Th6Mn23-type Fe23Lu6 by r²SCAN → magnetic moment 1.87 μB/atom
F2HK3O6P2 (Cc, monoclinic) by r²SCAN → magnetic moment 0.00 μB/atom
ordered In0.75Al0.25P (P-43m, cubic) by r²SCAN → magnetic moment 0.00 μB/atom
BaPb2Pt2 (P21/m, monoclinic) by r²SCAN → magnetic moment 0.00 μB/atom
CsO2Sb (C2/c, monoclinic) by r²SCAN → magnetic moment 0.00 μB/atom
ZnBe2Te3 (Cc) by r²SCAN+rVV10 → magnetic moment 0.00 μB/atom
GePdTi (Pnma, orthorhombic) by r²SCAN → magnetic moment 0.00 μB/atom
RhTi (P4/mmm, tetragonal) by r²SCAN+rVV10 (remark: the magnetic order is undecided) → magnetic moment 0.00 μB/atom
SeSiY2 (Cmcm, orthorhombic) by r²SCAN+rVV10 → magnetic moment 0.00 μB/atom
Cu2GaSr (R-3m, rhombohedral) by r²SCAN+rVV10 → magnetic moment 0.00 μB/atom
CaRu2Ga3 (Cmcm) by r²SCAN → magnetic moment 0.00 μB/atom
Cu2BeSnS4 (I-4) by r²SCAN → magnetic moment 0.00 μB/atom